Calculated properties

HSE06 hybrid DFT gives a (100)-oriented β-BiF$_3$ surface (9.8 Å film) an electron affinity of 3.0 eV.
r2SCAN meta-GGA gives a (11-20)-oriented ZnGaInO$_4$ surface in R3m, No. 160 (6.6 Å film) an electron affinity of 4.4 eV.
DFT-LDA predicts that a (11-20)-oriented AlGa$_4$P$_2$As$_3$ surface in R3m, No. 160 (5.9 Å film) has an electron affinity of 5.2 eV.
DFT (PBE) gives the (100) surface of GeSi2C2Sn in I-4m2 (3.5 Å film) an electron affinity of 3.7 eV.
revPBE gives a (11-20)-oriented In$_2$PAs surface in P3m1, No. 156 (4.2 Å film) an electron affinity of 3.3 eV.
DFT (PBE) predicts that the (110) surface of GeSe2 in I-42d (8.6 Å film) has an electron affinity of 4.6 eV.
r2SCAN+rVV10 predicts that a sheet of SnGeBr2I2 in P2/m (3 layers) has an electron affinity of 4.1 eV.
HSE06 hybrid DFT gives the (11-20) surface of Cd2STe in P3m1 (4.3 Å film) an electron affinity of 3.1 eV.